* MgV3P4O14 (No. 14): r2SCAN+U DOS effective mass md* of the conduction band 0.56 m₀, 300 K effective density of conduction-band states NC 1.1e+19 cm^-3, energy of the next same-spin conduction band above the lowest conduction band 0.27 eV, mdh* 18 m₀, effective valence band density of states (300 K) 1.9e+21 cm^-3, separation of the two highest valence bands in the VBM spin channel 0.01 eV